Within DFT-r2SCAN, Tl$_2$CrUS$_4$ in P2/m, no. 10 is found to have a Cr spin moment magnitude (with SOC) of 3.28 μ_B, a U spin moment magnitude (with SOC) of 1.93 μ_B and a net spin magnetisation including spin-orbit coupling of 5.85 μB per formula unit.
K$_3$InNp$_2$O$_9$ in P$\bar{3}$m1, no. 164 was studied in r2SCAN+U, where its Np spin moment magnitude (with SOC) equals 0.98 μ_B.
Within DFT-r2SCAN, MnPd$_6$Te in P4/mmm, no. 123 is found to have a Mn spin moment magnitude (with SOC) of 4.24 μ_B.
ZnMnSnF$_6$ in P$\bar{3}$1c, no. 163 was studied in r2SCAN+U, where its Mn spin moment magnitude (with SOC) equals 4.27 μ_B and its net spin magnetisation including spin-orbit coupling equals 5.00 μB per formula unit.
Within r2SCAN+rVV10, CuReBr$_6$ in C2/m, no. 12 is found to have a Cu spin moment magnitude (with SOC) of 0.42 μ_B and a Re spin moment magnitude (with SOC) of 1.74 μ_B.
Gd$_2$SnAt$_2$ in P$\bar{3}$m1, no. 164 was studied in r2SCAN+rVV10, where its Gd spin moment magnitude (with SOC) equals 7.07 μ_B.
Rb$_4$BiNp$_3$S$_8$ in R$\bar{3}$m, no. 166 was studied in r2SCAN+rVV10, where its Np spin moment magnitude (with SOC) equals 3.52 μ_B and its net spin magnetisation including spin-orbit coupling equals 11.61 μB per formula unit.
RbPtF6 in P-1 was studied in DFT-r2SCAN, where its Pt spin moment magnitude (with SOC) equals 0.20 μ_B and its net spin magnetisation including spin-orbit coupling equals 0.52 μB per formula unit.
Within DFT-r2SCAN, Sr$_2$GdIrO$_6$ in C2/m, no. 12 is found to have a Gd spin moment magnitude (with SOC) of 6.77 μ_B, an Ir spin moment magnitude (with SOC) of 0.76 μ_B and a net spin magnetisation including spin-orbit coupling of 5.19 μB per formula unit.
Within DFT-r2SCAN, Ti$_{10}$CoSb$_5$ in I422, no. 97 is found to have a Co spin moment magnitude (with SOC) of 1.52 μ_B.
Li$_2$PbNpBr$_8$ in P$\bar{1}$, no. 2 was studied in r2SCAN+U, where its Np spin moment magnitude (with SOC) equals 2.84 μ_B and its net spin magnetisation including spin-orbit coupling equals 2.88 μB per formula unit.
FrPu$_2$Cl$_6$ in C2/m, no. 12 was studied in r2SCAN+U, where its Pu spin moment magnitude (with SOC) equals 4.96 μ_B and its net spin magnetisation including spin-orbit coupling equals 10.72 μB per formula unit.
Within DFT-r2SCAN, TlFeCrS$_3$ in P2$_1$/m, no. 11 is found to have a Fe spin moment magnitude (with SOC) of 3.19 μ_B, a Cr spin moment magnitude (with SOC) of 2.67 μ_B, a S spin moment magnitude (with SOC) of 0.14 μ_B and a net spin magnetisation including spin-orbit coupling of 1.00 μB per formula unit.
monoclinic CsRb2CeI8 (cesium rubidium cerium iodide) in P2/m, #10 was studied in r2SCAN+rVV10, where its Ce spin moment magnitude (with SOC) equals 0.27 μ_B and its net spin magnetisation including spin-orbit coupling equals 0.19 μB per formula unit.
HfCoAl in P$\bar{6}$2m, no. 189 was studied in DFT-r2SCAN, where its Co spin moment magnitude (with SOC) equals 0.90 μ_B and its net spin magnetisation including spin-orbit coupling equals 0.28 μB per formula unit.
Within DFT-r2SCAN, Ba3LaIr2O9 in C2/c is found to have an Ir spin moment magnitude (with SOC) of 0.16 μ_B and a net spin magnetisation including spin-orbit coupling of 0.86 μB per formula unit.